First-principles data

| compound | system | method | remark | result |
|---|---|---|---|---|
| anatase TiO2 co-doped with 1 Dy and 1 Ta on Ti sites per 16 formula units | lowest arrangement found, stress-free, space group P1 | r2SCAN+rVV10 | not checked against measurements | mean Ti–X distance (X = bonded atom) 1.946 Å; CN_eff(Ti) 5.8; mean Dy–X distance (X = bonded atom) 2.164 Å; CN_eff(Dy) 5.8; mean Ta–X distance (X = bonded atom) 1.975 Å; CN_eff(Ta) 5.9 |
| rutile TiO2 with 1 Lu for Ti and 1 interstitial H in 16 formula units | lowest arrangement found, stress-free, space group P1 | r2SCAN+rVV10 | not checked against measurements; the rutile cell can't hold a distortion that may lower it | mean Ti–X distance (X = bonded atom) 1.951 Å; minimum bond length around Ti 1.845 Å; CN_eff(Ti) 5.8; maximum Ti displacement from the ideal position 0.21 Å; mean Lu–X distance (X = bonded atom) 2.142 Å; minimum bond length around Lu 2.134 Å |
| (La, Na) co-doped CaTiO3 perovskite (1 La and 1 Na on Ca sites per 8 f.u.) | lowest arrangement found, stress-free, space group Pm | r2SCAN+rVV10 | not checked against measurements | mean Ti–X distance (X = bonded atom) 1.948 Å; minimum bond length around Ti 1.870 Å; CN_eff(Ti) 5.9; maximum Ti displacement from the ideal position 0.10 Å; maximum O displacement from the ideal position 0.47 Å |